Calculated properties

r²SCAN+D3(BJ) predicts that Zn3Mg2Se4Te [R3m, #160] (ε_[1-100] = -2.4%, uniaxial) has an energy relative to the unstrained cell of 2.859 meV/atom and a uniaxial stress, positive in tension of -1.506 GPa.
PET-MAD-S 1.6 (machine-learned potential) gives Cd2Ba4Sb3P [Cm, #8] a shear modulus (Hill average) of 16.96 GPa, a Young's modulus (Hill average) of 43.97 GPa, a Poisson's ratio (Hill average) of 0.297, a longitudinal speed of sound in a polycrystal of 3.298 km/s, a transverse speed of sound in a polycrystal of 1.773 km/s and an elastic Debye temperature of 178.4 K.
r²SCAN+D3(BJ) predicts that Ti2GeAsTe2 [P-4m2, #115] has a volume of 21.1 Å³/atom.
PET-OMAD-S (machine-learned potential) predicts that Cu2Sn2Ca3As4 [P-3m1, #164] has a lowest optical phonon at the zone centre (negative if imaginary) of 34.88 cm⁻¹.